First-principles data

1. a free-standing (001) film of 4 cation layers cut from α-PbO2-type (Pbcn) GeO2, indexed on a 4.3 × 5.3 × 4.8 Å cell, bare: r2SCAN+rVV10 (remark: not checked against measurements) surface stress component parallel to the 4.30 Å lattice vector (positive = tensile) -1.11 N/m, surface stress component perpendicular to the 4.30 Å axis (positive in tension) -5.92 N/m